- Ti(CH$_{3}$)Cl$_{3}$···H$_{2}$O$_{2}$ precursor complex on the gas-phase protolysis pathway to Ti(OOH)Cl$_{3}$ + CH$_{4}$, S = 0: r2SCAN-D4//ωB97X-D3(BJ) (remark: not checked against measurements) enthalpy change from the free reactants at 298 K -40.9 kJ mol⁻¹
- post-reactive complex for GeCl$_{4}$ + In(CH$_{3}$)$_{3}$ → GeCl$_{3}$CH$_{3}$ + In(CH$_{3}$)$_{2}$Cl (ligand exchange, gas phase), S = 0: PBE0-D3(BJ)//ωB97X-D3(BJ) (remark: not checked against measurements) enthalpy change from the free reactants at 298 K -148.7 kJ mol⁻¹
- gas-phase reactant complex (RC) in which (CH3)2NNH2 meets Co(acac)2 ahead of protolytic exchange to Co(CH3N(CH3)NH)(acac) + Hacac, quartet; Hacac: acetylacetone (enol), acac: acetylacetonate: PBE0-D3(BJ)//ωB97X-D3(BJ) (remark: not checked against measurements) enthalpy change from the free reactants at 298 K -48.9 kJ mol⁻¹
- product complex of the gas-phase ligand exchange Mo(CH2CHCH2)Cp(CO)2 + SiCl4 → MoCpCl(CO)2 + SiCl3CH2CHCH2, S = 0: ωB97M-V//ωB97X-D3(BJ) (remark: not checked against measurements) enthalpy change from the free reactants at 298 K -6.5 kJ mol⁻¹